Compound & Space group & System & Functional & Remark & Orientationally averaged effective hole mass (harmonic average) [mₑ] & measured \\
\hline
In2GaAlS6 & R3 & - & DFT (PBE) & - & 0.650 & - \\
cubic ordered BaZr0.5Ti0.5O3 & Fm-3m, cubic & -0.5% [110] uniaxial strain & AM05 & doubtful & 1.137 & - \\
trigonal titanium(IV) oxide & P3221, trigonal & +1.5% (0001) biaxial strain, out-of-plane dimension fixed & DFT (PBEsol) & doubtful & 1.712 & unstrained TiO2 (anatase, I41/amd): hole mass = 0.8 m_e \\
rhombohedral ordered Cd0.5Zn0.5Te & R3m, rhombohedral & - & DFT (PBE) & - & 0.152 & - \\